monoclinic La3RuPt in P2_1/c by r2SCAN → worst-axis ρ_0λ 33.9 ×10⁻¹⁶ Ω m²
trigonal LaScPt2Zn2 in P-3m1 by r2SCAN → worst-axis ρ_0λ 13.9 ×10⁻¹⁶ Ω m²
tetragonal Ti4Ru5Sn in P4/mmm by r2SCAN → worst-axis ρ_0λ 320 ×10⁻¹⁶ Ω m²
monoclinic YZrTe4 in P2/m by r2SCAN+rVV10 → worst-axis ρ_0λ 42.8 ×10⁻¹⁶ Ω m²
Sc4As2SeS in P2/m by r2SCAN → worst-axis ρ_0λ 15.7 ×10⁻¹⁶ Ω m²
tetragonal Pd12PtZn3 in P4/mmm by r2SCAN → worst-axis ρ_0λ 10.3 ×10⁻¹⁶ Ω m²
tetragonal Ni15IrGe4 in P4/mmm by r2SCAN → worst-axis ρ_0λ 35.6 ×10⁻¹⁶ Ω m², transport spin polarization 23 %
monoclinic CoRh2Te4 in C2/m by r2SCAN → worst-axis ρ_0λ 81.5 ×10⁻¹⁶ Ω m²
TaNb2W in P2/m by r2SCAN → worst-axis ρ_0λ 6.82 ×10⁻¹⁶ Ω m²
monoclinic MgAg2Au8 in C2/m by r2SCAN → worst-axis ρ_0λ 13.0 ×10⁻¹⁶ Ω m²
tetragonal LaRuIrGe2 in I-4m2 by r2SCAN → worst-axis ρ_0λ 25.8 ×10⁻¹⁶ Ω m²
orthorhombic V3Co5 in Cmmm by r2SCAN → worst-axis ρ_0λ 18.2 ×10⁻¹⁶ Ω m², transport spin polarization 26 %
tetragonal LaRuRhP2 in I-4m2 by r2SCAN → worst-axis ρ_0λ 20.4 ×10⁻¹⁶ Ω m²
orthorhombic HfTa3Ga2 in Fmm2 by r2SCAN → worst-axis ρ_0λ 27.1 ×10⁻¹⁶ Ω m²
orthorhombic BaNi2In5 in Immm by r2SCAN → worst-axis ρ_0λ 27.4 ×10⁻¹⁶ Ω m²
Ba2Au3Sn in Imm2 by r2SCAN → worst-axis ρ_0λ 42.7 ×10⁻¹⁶ Ω m²
Y8Bi3AsTe4 in R-3m by r2SCAN+rVV10 → worst-axis ρ_0λ 24.7 ×10⁻¹⁶ Ω m²
Au7Sn2Ge2 in C2/m by r2SCAN → worst-axis ρ_0λ 23.6 ×10⁻¹⁶ Ω m²
orthorhombic TiCu4Al in Cmmm by r2SCAN → worst-axis ρ_0λ 24.5 ×10⁻¹⁶ Ω m²
Y4SnAsS2 in Imma by r2SCAN → worst-axis ρ_0λ 26.9 ×10⁻¹⁶ Ω m²
Sr4SnSi3 in Pmm2 by r2SCAN → worst-axis ρ_0λ 169 ×10⁻¹⁶ Ω m²
Ba8Au2S in C2/m by r2SCAN → worst-axis ρ_0λ 97.9 ×10⁻¹⁶ Ω m², transport spin polarization -38 %
tetragonal Co4Ni15Al in P4/mmm by r2SCAN → worst-axis ρ_0λ 14.8 ×10⁻¹⁶ Ω m², transport spin polarization 60 %
tetragonal V5MoAl2 in P-4m2 by r2SCAN → worst-axis ρ_0λ 16.2 ×10⁻¹⁶ Ω m², transport spin polarization -50 %